Simulation summary

crystal & system & functional & remark & initial-state O 1s binding energy relative to the average for oxygen in the defect-free film [eV] & ΔEB(O 1s, initial state) with respect to the same site in the defect-free cell [eV] \\
\hline
amorphous In-Ga-O with In:Ga = 1:1 & O atom (bonded to 2 In and 1 Ga; 3.11 Å from the defect) at interstitial H (charge -1; as a hydroxyl; nearest metals Ga at 2.5 Å, In at 2.7 Å, Ga at 2.8 Å, In at 3.1 Å and Ga at 3.3 Å) & DFT-r2SCAN & not checked against measurements; a learned potential made the glass; it may ionize in a larger cell; metals trap two of the electrons, and in HSE06 such forms are almost never as stable as charge +1; includes a lasting rearrangement of the glass; without the cell's charged background, about 0.2 eV higher per unit of positive charge; with the core hole its sign may differ & -0.49 & 0.13 \\